## CrMg₂AsSe (P4/nmm)
r²SCAN+rVV10 results
calculated energy gap: 0.11 eV